Computed values

We ran PBE on the molybdenum boride Mo3B2 (space group P4/mbm) and found that its ΔHf is -0.4 eV/atom.